According to DFT-HSE06, Zn on Ga's site with added H near the interface of Al2O3 on GaN(0001) (at a depth of 3.4 Å in GaN, measured from interface 1 between its Ga face (0001) and Al₂O₃) (remark: one site in one model; not checked against measurements) has a hydrogen binding energy relative to the interstitial 5.1 Å inside GaN, with the Fermi level at the valence band maximum of GaN (positive if bound) of 0.84 eV, a binding energy (positive if bound) relative to interstitial H 5.1 Å into the GaN, Fermi level at mid-gap of GaN of 1.18 eV and a binding energy (bound if positive) versus interstitial H at a depth of 5.1 Å in GaN, Fermi energy at the CBM of GaN of 0.49 eV.